DFT results

| Formula | Symmetry | Case | Theory | Remark | Result |
|---|---|---|---|---|---|
| tetragonal MoRh2Al(110) surface | P4/mmm | 7.9 Å film | DFT-PBEsol | - | surface energy 2.7 J/m² |
| cubic CeCu2In | Fm-3m | Ag incorporated on the Cu sublattice, 1 in 16 | DFT-PBEsol | - | lattice constant a 6.660 Å; mean distance from the doped site to its 8 nearest neighbours 2.943 Å; change in volume per atom 1.179 % |
| orthorhombic HfPt2Cu | Pmmn | - | BEEF-vdW | - | density of states within about 0.2 eV of the Fermi level 0.377 states/eV per atom |
| tetragonal Mg8Bi(100) surface | I4/mmm | 4.9 Å film | MS-PBEl | doubtful: it includes the strain energy of another functional's geometry | surface energy 0.8 J/m² |
| orthorhombic Hf3AlN | Cmcm | As incorporated on the Al sublattice, 1 in 6 | DFT-r2SCAN | - | density of states within about 0.4 eV of the Fermi level 0.444 states/eV per atom |
| SrAu2SiSe4 | I222 | (010) surface, 7.7 Å film | HISS | - | calculated band gap 2.8 eV |
| SiP | Pnnm | - | SCAN | - | median energy of the optical transitions 4.235 eV |
| MnP-type WP(010) surface | Pnma | 9.7 Å film | DFT (LDA) | - | work function 4.7 eV |
| trigonal Nb3WCr8 | P3m1 | vanadium incorporated on the Nb sublattice (next to 12 Cr, 3 Nb and 1 W), 1 in 9 | OFR2 | - | density of states within about 0.4 eV of the Fermi level 1.190 states/eV per atom |
| monoclinic Ge3Si | P21/m | neutral Ge vacancy (site 3 of 3), 32-atom cell, Ge-rich | DFT (LDA) | doubtful: it includes the strain energy of another functional's geometry | defect formation energy 2.3 eV |
| trigonal V2PdAgS4(11-20) surface | P-3m1 | 7.8 Å film | DFT-r2SCAN | doubtful | net moment 0.2 μB per atom |
| monoclinic In4Al2N5As | Cm | - | DFT (LDA) | - | density of states within about 0.4 eV of the Fermi level 0.076 states/eV per atom |
| monoclinic FrCuAs(010) surface | C2/m | 6.2 Å film | DFT-r2SCAN | - | surface energy 0.5 J/m² |
| orthorhombic La4Cu3S4O4 | Fmm2 | neutral Cu vacancy (site 2 of 2), 30-atom cell, from the pure elements | r²SCAN+rVV10 | - | defect formation energy 1.1 eV |
| triclinic FrGaSSe | P-1 | - | DFT-PBEsol | - | energy of formation -1.0 eV per atom |
| CaNiIn2 | Cmcm | (001) surface, 3.8 Å film | AM05 | - | work function 3.3 eV |